DFT-LDA gives BaZrN2 [R-3m] (-1.6% biaxial strain in the (10-10) plane) (remark: doubtful: the average over energy may be far from the value at the Fermi level itself, and can even change the other way) a density of electronic states g(E) within roughly 0.2 eV on either side of the Fermi level of 0.174 states/eV per atom. hybrid DFT (HSE06) gives beta′-TaRu (+0.75% uniaxial strain along [001]) a density of electronic states g(E) within roughly 0.2 eV on either side of the Fermi level of 0.648 states/eV per atom and an average band velocity magnitude at EF of 7.550 10⁵ m/s. hybrid DFT (HSE06) predicts that NiCu2 [P-3m1] has a density of electronic states g(E) within roughly 0.2 eV on either side of the Fermi level of 0.332 states/eV per atom and an average band velocity magnitude at EF of 8.936 10⁵ m/s. DFT (PBEsol) gives an atomically thin sheet of vanadium(III) oxychloride (+4.8% biaxial strain in its plane) a density of electronic states g(E) within roughly 0.2 eV on either side of the Fermi level of 0.774 states/eV per atom, a spin polarization around the Fermi energy of 99.56 %, a largest atomic spin magnetic moment of 1.815 Bohr magnetons, a strain energy per atom of 46.06 meV/atom and a mean in-plane 2D stress (positive = tensile) of 7.007 N/m. DFT-LDA gives Ca3RhO6 [Fm-3m] a density of electronic states g(E) within roughly 0.2 eV on either side of the Fermi level of 0.711 states/eV per atom. HSE12s predicts that IrSn2 [Fm-3m] (+0.75% biaxial strain in the (110) plane) has a density of electronic states g(E) within roughly 0.2 eV on either side of the Fermi level of 0.354 states/eV per atom and an average band velocity magnitude at EF of 8.721 10⁵ m/s. r2SCAN+rVV10 gives WSiC2 [R3m] (+1.6% uniaxial strain along [1-100], other dimensions held) a density of electronic states g(E) within roughly 0.2 eV on either side of the Fermi level of 0.389 states/eV per atom and an average band velocity magnitude at EF of 3.490 10⁵ m/s. hybrid DFT (HSE06) gives SrPd5Ga2 [Immm] (+2.4% biaxial strain in the (100) plane, other dimensions held) a density of electronic states g(E) within roughly 0.2 eV on either side of the Fermi level of 0.245 states/eV per atom, a strain energy per atom of 14.66 meV/atom and a ⟨σ∥⟩ (tension positive) of 5.012 GPa.